DFT results

r2SCAN gives a neutral nickel vacancy (V_Ni) (next to 8 Mo and 4 W) in W₃Mo₃Ni₂ (P4mm, #99) (32-site supercell) a mean radial displacement of the defect's first coordination shell (positive outward) of -0.014 Å and a maximum atomic displacement in the host lattice of 0.039 Å.

r2SCAN gives a neutral yttrium vacancy (V_Y) (next to 3 Au and 4 Zn) in Y₄Au₃Zn (Pmm2, #25) (32-site supercell) a mean radial displacement of the defect's first coordination shell (positive outward) of -0.058 Å and a maximum atomic displacement in the host lattice of 0.129 Å.

r2SCAN gives a neutral Sn vacancy (site 2 of 2) in La8Sn5Te (I-4) (28-atom cell) a mean radial displacement of the defect's first coordination shell (positive outward) of 0.059 Å and a maximum atomic displacement in the host lattice of 0.155 Å.

r2SCAN predicts that a neutral chromium-on-palladium antisite (Cr_Pd) in L12 CrPd₃ (32-site supercell) has a mean radial displacement of the defect's first coordination shell (positive outward) of -0.015 Å and a maximum atomic displacement in the host lattice of 0.084 Å.

r2SCAN gives a neutral Zr-on-Ca antisite in Ca6ZrSe8 (Fm-3m) (30-atom cell) a mean radial displacement of the defect's first coordination shell (positive outward) of -0.108 Å and a maximum atomic displacement in the host lattice of 0.121 Å.

r2SCAN predicts that a neutral magnesium vacancy (V_Mg) in MgSn₃ (I4/mmm, #139) (32-site supercell) has a mean radial displacement of the defect's first coordination shell (positive outward) of -0.037 Å and a maximum atomic displacement in the host lattice of 0.058 Å.

HSE06 gives a neutral selenium vacancy (V_Se) (site 2 of 3) in Cd₅SSe₃Te (Cm, #8) (30-site supercell) a mean radial displacement of the defect's first coordination shell (positive outward) of -0.278 Å and a maximum atomic displacement in the host lattice of 0.659 Å.

r2SCAN gives a neutral iodine vacancy (V_I) (site 1 of 2) in KNa₂ScI₆ (R3, #146) (30-site supercell) a mean radial displacement of the defect's first coordination shell (positive outward) of 0.696 Å and a maximum atomic displacement in the host lattice of 2.663 Å.

r2SCAN predicts that a neutral Sc-on-Cu antisite in Sc2Rh4Cu2B (I4/mmm) (36-atom cell) has a mean radial displacement of the defect's first coordination shell (positive outward) of 0.161 Å and a maximum atomic displacement in the host lattice of 0.161 Å.

r2SCAN gives a neutral barium vacancy (V_Ba) (next to 4 Se and 2 Te) in Ba₂SeTe (P4/mmm, #123) (32-site supercell) a mean radial displacement of the defect's first coordination shell (positive outward) of 0.142 Å and a maximum atomic displacement in the host lattice of 0.237 Å.

r2SCAN predicts that a neutral mercury vacancy (V_Hg) in HgS (P4₂/mnm, #136) (32-site supercell) has a mean radial displacement of the defect's first coordination shell (positive outward) of -0.135 Å and a maximum atomic displacement in the host lattice of 0.205 Å.

r2SCAN gives a neutral nickel vacancy (V_Ni) in Ni₂Cu₅Al (Pbam, #55) (32-site supercell) a mean radial displacement of the defect's first coordination shell (positive outward) of -0.015 Å and a maximum atomic displacement in the host lattice of 0.059 Å.

r2SCAN+D3(BJ) gives a neutral Sn-on-Se antisite (site 1 of 4) in SnPtSe4 (P-3m1) (48-atom cell) a mean radial displacement of the defect's first coordination shell (positive outward) of 0.004 Å and a maximum atomic displacement in the host lattice of 0.214 Å.

r2SCAN predicts that a neutral rhodium-on-silicon antisite (Rh_Si) in ZrRh₅Si (P4/mmm, #123) (28-site supercell) has a mean radial displacement of the defect's first coordination shell (positive outward) of 0.069 Å and a maximum atomic displacement in the host lattice of 0.072 Å.

PBEsol predicts that a neutral titanium-on-aluminum antisite (Ti_Al) (next to 8 Mn and 6 Ti) in Ti₂Mn₄Al₃ (P3̄m1, #164) (36-site supercell) has a mean radial displacement of the defect's first coordination shell (positive outward) of -0.006 Å and a maximum atomic displacement in the host lattice of 0.056 Å.

r2SCAN gives a neutral arsenic vacancy (V_As) (8-fold site) in Ba₂La₄As₃N₂ (I4/mmm, #139) (33-site supercell) a mean radial displacement of the defect's first coordination shell (positive outward) of 0.047 Å and a maximum atomic displacement in the host lattice of 0.072 Å.

rVV10 gives a neutral selenium vacancy (V_Se) (site 2 of 3) in Hf₄SSe₃Te₄ (Pm, #6) (24-site supercell) a mean radial displacement of the defect's first coordination shell (positive outward) of 0.038 Å and a maximum atomic displacement in the host lattice of 0.074 Å.

r2SCAN predicts that a neutral rhodium vacancy (V_Rh) (next to 8 Rh and 4 Ti) in TiRh₅Zn₂ (I4/mmm, #139) (32-site supercell) has a mean radial displacement of the defect's first coordination shell (positive outward) of -0.048 Å and a maximum atomic displacement in the host lattice of 0.104 Å.

r2SCAN gives a neutral niobium vacancy (V_Nb) in Mg₄ZrNb₃N₈ (R3̄m, #166) (32-site supercell) a mean radial displacement of the defect's first coordination shell (positive outward) of 0.111 Å and a maximum atomic displacement in the host lattice of 0.301 Å.

r2SCAN predicts that a neutral gallium-on-phosphorus antisite (Ga_P) in GaAl₃PAs₃ (Amm2, #38) (64-site supercell) has a mean radial displacement of the defect's first coordination shell (positive outward) of 0.109 Å and a maximum atomic displacement in the host lattice of 0.150 Å.

r2SCAN predicts that a neutral gold vacancy (Vac_Au) in Ag₂AuVS₄ (I4̄2m, #121) (32-site supercell) has a mean radial displacement of the defect's first coordination shell (positive outward) of -0.037 Å and a maximum atomic displacement in the host lattice of 0.069 Å.

r2SCAN gives a neutral tungsten vacancy (Vac_W) in ZrV₄W (F4̄3m, #216) (24-site supercell) a mean radial displacement of the defect's first coordination shell (positive outward) of 0.077 Å and a maximum atomic displacement in the host lattice of 0.138 Å.

r2SCAN gives a neutral Ge vacancy (next to 4 Ge, 5 Pd and 1 Zr) in ZrPd3Ge3Si (Pm) (32-atom cell) a mean radial displacement of the defect's first coordination shell (positive outward) of -0.123 Å and a maximum atomic displacement in the host lattice of 0.502 Å.

r2SCAN predicts that a neutral Al vacancy in Ti3Pd2Al2 (R-3m) (28-atom cell) (remark: doubtful) has a mean radial displacement of the defect's first coordination shell (positive outward) of -0.197 Å and a maximum atomic displacement in the host lattice of 1.380 Å.

r2SCAN predicts that a neutral nickel vacancy (V_Ni) in Fe₈Pt₃Ni (Pmmm, #47) (48-site supercell) has a mean radial displacement of the defect's first coordination shell (positive outward) of -0.016 Å and a maximum atomic displacement in the host lattice of 0.092 Å.

r2SCAN+rVV10 gives a neutral tantalum vacancy (V_Ta) in TaWSe₃Te (P6̄m2, #187) (36-site supercell) a mean radial displacement of the defect's first coordination shell (positive outward) of 0.001 Å and a maximum atomic displacement in the host lattice of 0.175 Å.

r2SCAN+D3(BJ) gives a neutral tin vacancy (V_Sn) (site 1 of 2) in Sn₄PtS₁₀ (P3̄m1, #164) (45-site supercell) a mean radial displacement of the defect's first coordination shell (positive outward) of 0.058 Å and a maximum atomic displacement in the host lattice of 0.943 Å.

r2SCAN predicts that a neutral rhodium-on-zirconium antisite (Rh_Zr) in Zr₂TiRh₃ (Immm, #71) (36-site supercell) has a mean radial displacement of the defect's first coordination shell (positive outward) of -0.025 Å and a maximum atomic displacement in the host lattice of 0.154 Å.

r2SCAN gives a neutral Cl vacancy in K3InCl6 (R-3) (30-atom cell) a mean radial displacement of the defect's first coordination shell (positive outward) of -0.303 Å and a maximum atomic displacement in the host lattice of 1.369 Å.

r2SCAN+D3(BJ) predicts that a neutral tungsten-on-tantalum antisite (W_Ta) (site 1 of 2) in Ta₂WMoS₈ (P3m1, #156) (48-site supercell) has a mean radial displacement of the defect's first coordination shell (positive outward) of -0.029 Å and a maximum atomic displacement in the host lattice of 0.043 Å.

r2SCAN predicts that a neutral P vacancy in Cu7P (Fm-3m) (32-atom cell) has a mean radial displacement of the defect's first coordination shell (positive outward) of -0.030 Å and a maximum atomic displacement in the host lattice of 0.030 Å.

r2SCAN gives a neutral Ag vacancy in SrLaAg2Ge2 (P-3m1) (24-atom cell) a mean radial displacement of the defect's first coordination shell (positive outward) of 0.042 Å and a maximum atomic displacement in the host lattice of 0.076 Å.